DFT results

formula & case & functional & remark & EIS − E(site⁰) − E(H2O, gas) [eV] & final-state energy relative to the isolated neutral site and gas-phase H2O [eV] \\
\hline
regular Si-N bond near the interface of nitrided SiO2 on 4H-SiC(11-20) & 0.8 Å into the 4H-SiC from interface 1, total charge 0, reaction: among the atoms of Si-N + H2O, a step that breaks Si-O and O-H and forms Si-O, Si-O and N-H & HISS & one path at one site in one model; not checked against measurements & 0.20 & 0.76 \\